Ce$_{3}$LiNa$_{4}$Se$_{8}$ (R$\bar{3}$m) by r2SCAN+rVV10 => electric field gradient V$_{zz}$ at Li 0.02 ×10²¹ V/m²
C14H10Cl2N2 (P21/c) by r2SCAN+rVV10 => electric field gradient V$_{zz}$ at N -10.1 ×10²¹ V/m², asymmetry parameter η of the N EFG tensor 0.12, unsigned quadrupole coupling constant (QCC) of N 4.97 MHz, position of the highest-frequency peak in the nitrogen NQR spectrum 3.88 MHz, electric field gradient V$_{zz}$ at Cl 34.7 ×10²¹ V/m², asymmetry parameter η of the Cl EFG tensor 0.13
CaGaPd$_{4}$Zn$_{2}$ (R$\bar{3}$m) by DFT-r2SCAN => electric field gradient V$_{zz}$ at Ca -2.53 ×10²¹ V/m², asymmetry parameter η of the Ca EFG tensor 0.00, unsigned quadrupole coupling constant (QCC) of Ca 2.50 MHz, position of the highest-frequency peak in the calcium NQR spectrum 0.536 MHz, electric field gradient V$_{zz}$ at Zn 4.85 ×10²¹ V/m², asymmetry parameter η of the Zn EFG tensor 0.00
IrMgNd$_{4}$ (F$\bar{4}$3m) by DFT-r2SCAN => electric field gradient V$_{zz}$ at Mg -0.01 ×10²¹ V/m²